With GGA-PBEsol, we obtain for V3Mo3Ni2 (R32) a N(E) within ~0.2 eV of E$_{F}$ of 1.477 states/eV per atom, a DOS spin polarization near E$_{F}$ of 1.11 % and a largest atomic spin magnetic moment of 0.044 Bohr magnetons.
With HISS, we obtain for Li (Im-3m) (+2.4% uniaxial strain along [001], other dimensions held) a N(E) within ~0.2 eV of E$_{F}$ of 0.398 states/eV per atom, a mean magnitude of the group velocity on the Fermi surface of 10.35 10⁵ m/s, an energy relative to the unstrained structure of 0.345 meV/atom and a uniaxial stress (+ tensile, − compressive) of 0.299 GPa.